Calculations on the reaction Mo(MeCp)(CO)2(NO) → O* + C8H7MoNO2* (Mo(MeCp)(CO)2(NO) = dicarbonyl(methylcyclopentadienyl)(nitrosyl)molybdenum) at a full inhibitor layer of aniline (bound by aniline → C6H6N* + ½ H2; 4.5 per nm²), less one molecule per cell, on bare TiN(100) surface (1.78 nm² cell) with rev-vdW-DF2//r2SCAN+rVV10 (remark: not checked against measurements; the top may be a constrained point on the way into the layer) yield an energy of the transition state with respect to the separated reactants of 0.01 eV and a ΔE‡ shift of the TS level by the inhibitor (inhibited − uninhibited, best site on each) of 1.77 eV.
With transition-state theory on HSE06-D3(BJ)//r2SCAN+rVV10, we obtain for ZrCl4 adsorbed on a full inhibitor layer of aniline (bound by aniline + OH* → C6H6N* + H2O; 4.2 per nm²), less one molecule per cell, on amorphous HfO$_{2}$ with 6.7 OH/nm² (1.19 nm² cell, gas at 10 Pa) (remark: not checked against measurements; one patch of a glass that a learned potential made; with estimated vibrations) a log10 of the fractional coverage of physisorbed or chemisorbed intact molecules in equilibrium with the gas at 250 °C, not counting reactions of 0.0.
Calculations on the reaction [C7H17NO2Si]H* + Ru(EtCp)2 → [C7H17NO2Si]Ru(EtCp)* + EtCpH (Ru(EtCp)2 = bis(ethylcyclopentadienyl)ruthenium) at a full inhibitor layer of (3-aminopropyl)triethoxysilane (bound by APTES + H* → SiC7H18NO2* + C2H6O; 0.7 per nm²) on methylated amorphous SiO2 (a model of SiOCH), with 2.8 Si-CH3 and 1.4 OH per nm² (1.45 nm² cell) with HSE06-D3(BJ)//r2SCAN+rVV10 (remark: not checked against measurements; an unconfirmed saddle; one patch of a glass that a learned potential made; the slab may have a lower form) yield an energy of the transition state with respect to the separated reactants of 1.62 eV and an activation barrier relative to the adsorbed state of 2.54 eV.
Calculations on the reaction MoOF4 → MoOF3* + F* at a full inhibitor layer of butanethiol (bound by BuSH → C4H9S* + ½ H2; 6.1 per nm²) on clean W(110) (1.48 nm² cell, gas at 10 Pa) with transition-state theory on r2SCAN+rVV10 (remark: not checked against measurements; from a constrained structure, not a true saddle; the top may be a constrained point on the way into the layer; with estimated vibrations) yield a log10 k$_{r}$ (reverse reaction, k$_{r}$ in s⁻¹) at 400 °C of -7.9 and a log10 of the fraction of impinging molecules that react at 400 °C of -7.0.
Calculations on the reaction [C3H3N2]* + HfCl4 → Cl* + [C3H3N2]HfCl3* at a full inhibitor layer of imidazole (bound by imidazole → C3H3N2* + ½ H2; 4.4 per nm²) on clean Ru(0001) (1.57 nm² cell) with rev-vdW-DF2//r2SCAN+rVV10 (remark: not checked against measurements) yield an adsorbed-product state energy with respect to the isolated reactants of -1.45 eV.
Calculations on the reaction [C8H17O3P]H* + RuO4 → [C8H17O3P]RuO3(OH)* at a full inhibitor layer of octylphosphonic acid (bound by OctPO3H2 → PC8H18O3* + ½ H2; 5.4 per nm²), less one molecule per cell, on clean Cu(111) (1.48 nm² cell, gas at 10 Pa) with transition-state theory on rev-vdW-DF2//r2SCAN+rVV10 (remark: not checked against measurements; from a constrained structure, not a true saddle; the rate leaves out the wait in a deeper state, so may be far too fast; the reference layer relaxed to a lower form; the top may be a constrained point on the way into the layer; with estimated vibrations) yield an Arrhenius activation energy of the reaction from the adsorbed state at 250 °C of 0.55 eV, a decadic logarithm of the rate coefficient in s⁻¹ for reaction out of the adsorbed state at 250 °C of 6.8, a log10 k$_{r}$ (reverse reaction, k$_{r}$ in s⁻¹) at 250 °C of -2.5 and a log10 of the fraction of impinging molecules that react at 250 °C of -5.4.
With transition-state theory on optB88-vdW//r2SCAN+rVV10, we obtain for the reaction MoO2Cl2 → MoO2Cl* + Cl* at a full inhibitor layer of (dimethylamino)trimethylsilane (bound by SiMe3(NMe2) → SiC5H14N* + ½ H2; 1.9 per nm²) on bare cubic TaN(100), distorted (1.54 nm² cell, gas at 10 Pa) (remark: not checked against measurements; an unconfirmed saddle; its electronic state is in doubt; the ideal slab's distortion is peculiar to this cell; the product can fall back, so it assumes a further step that takes 1 s; with estimated vibrations) a common logarithm of the net per-site reaction rate in s⁻¹ at 250 °C, competition from other reactions ignored of 2.3, a common logarithm of the net per-site reaction rate in s⁻¹ at 400 °C, competition from other reactions ignored of 2.0 and a common logarithm of the net per-site reaction rate in s⁻¹ at 550 °C, competition from other reactions ignored of 1.8.
With r2SCAN+rVV10, we obtain for tris(tert-butoxy)(hydroxy)silane adsorbed on a full inhibitor layer of aniline (bound by aniline → C6H6N* + ½ H2; 2.6 per nm²) on clean Mo(110) (1.54 nm² cell) (remark: not checked against measurements) an adsorption energy for molecular (undissociated) adsorption, negative if favorable of -1.01 eV.
Calculations on H2 adsorbed on amorphous WO3 with 4.1 OH per nm² (a model of tungsten's native oxide), carrying the product of O-H* + Ru(dmpd)2 → O-Ru(dmpd)* + Hdmpd (1.46 nm² cell) with optB88-vdW//r2SCAN+rVV10 (remark: not checked against measurements; one patch of a glass that a learned potential made; the precursor's own reaction is doubtful) yield an adsorption energy for molecular (undissociated) adsorption, negative if favorable of -0.41 eV.